## AlN (F4̄3m, cubic)
diffusion Monte Carlo on cohesion (with LDA's fixed nodes) results
diffusion Monte Carlo cohesive energy: 5.78 eV/atom
experimental value: AlN (P63mc): cohesive energy = 266.96 kcal/mol (enthalpy of atomisation at 298.15 K)

## Cs₅CBr₄ (P1̄, triclinic)
diffusion Monte Carlo on cohesion (with LDA's fixed nodes) results
diffusion Monte Carlo cohesive energy: 3.31 eV/atom

## Cs₄(CN)I₃ (R3m, rhombohedral)
diffusion Monte Carlo on cohesion (with LDA's fixed nodes) results
diffusion Monte Carlo cohesive energy: 3.51 eV/atom

## Be₃SiB₂ (P3₁, trigonal)
diffusion Monte Carlo on cohesion (with LDA's fixed nodes) results
diffusion Monte Carlo cohesive energy: 4.43 eV/atom